DFT results

When the reaction SiH* → H* + Si* on Si-terminated hexagonal MoSi2(10-11) is calculated with RPBE//rev-vdW-DF2, the Ea from the adsorbed reactant is 0.63 eV.